DFT results

1. monoclinic Sc2InGaAl2N6 in C2, 43% unlike-species pairs, C2 ordering: GGA-PBEsol density 5.565 g/cm³, mean distance to the nearest neighbour 2.085 Å, lattice constant a 10.17 Å, lattice constant b 9.222 Å, lattice constant c 5.326 Å, β of the conventional cell 99.69 °
2. TaNbHf3Mn in R3m: GGA-PBE density 12.47 g/cm³, mean distance to the nearest neighbour 2.591 Å, lattice constant a 5.883 Å, lattice constant c 11.52 Å, mean distance from the Hf site to its 6 nearest neighbours 2.816 Å
3. Al5P4As in I-4: GGA-PBEsol density 2.648 g/cm³, mean distance to the nearest neighbour 2.377 Å, lattice constant a 8.714 Å, lattice constant c 5.512 Å, mean distance from the As site to its 4 nearest neighbours 2.446 Å
4. CsCl-type VMn, biaxially strained by -2% in the (001) plane: GGA-PBEsol density 7.931 g/cm³, mean distance to the nearest neighbour 2.433 Å, shortest distance from V to its first shell of neighbours 2.433 Å, longest distance from V to its first shell of neighbours 2.433 Å, strain normal to the (001) plane 1.067 %